Computed values

hafnium zirconium sulfide HfZrS4 (space group Cm) by PET-OMAD-S+D3(BJ) (machine-learned potential) => ΔE_mix vs. P63mc ZrS2 and P63mc HfS2 0.569 meV atom⁻¹